Computed values

r²SCAN+rVV10 predicts that the band of the bend of NH bonded to Al and Si (mixed with the Al-N stretch of NH bonded to Al and Si; symmetric Si-C stretch of CH3 bonded to Si; the lower in wavenumber of 2 such; one mode per cell) at the reacting site after the step N-H* + SiMe3(NMe2) → N-SiMe3* + HNMe2 on AlN(10$\bar{1}$0) with NH$_{2}$ and H coadsorbed one per site on all first-layer Al and N atoms respectively (0.9 nm² cell) (remark: the product may have lower forms; less sure, as it couples to atoms that were held) has a contribution of the assigned motion to the band of 26 %.
r²SCAN+rVV10 gives a Pt atom (bonded to 8 C) of intact adsorbed Pt(MeCp)Me3 on clean α-Al$_{2}$O$_{3}$(0001) (coverage 0.73 per nm²) a distance from Pt to its nearest bonded C neighbour of 2.05 Å, a maximum bond distance r$_{max}$(Pt–C) of 2.39 Å and a height above the topmost non-hydrogen atom of the adsorbate-free surface of 4.7 Å.
PBEsol + Landauer transport predicts that a slab of Ta-terminated rocksalt TaN(111) (3 atomic layers) sandwiched between two C11b MoSi$_{2}$(110) electrodes (listed from the bottom up, matched at 3:7:3 surface cells, strained by up to 3.3%, each crystal's close-packed rows turned from the last one's by 19° then 19°) (remark: the same calculation in r2SCAN missed its lab check on sharp joins of pure metals; an idealized interface; sensitive to the cell, as the crystal has few channels) has a resistance–area product (RA) of 16.0 fΩ m², a mean electron reflectance of 66.4 % and an area-normalized Landauer conductance of 0.04161 ×10¹⁵ S/m².
r²SCAN+rVV10 predicts that BuNH2 adsorbed on amorphous SiO2 with 4.1 Si-CH3 per nm² (coverage 0.69 per nm², intact) (remark: one small patch, and a learned potential made the glass) has a net Bader charge of the adsorbate of 0.01 e and a change in vacuum level on adsorption of 0.14 eV.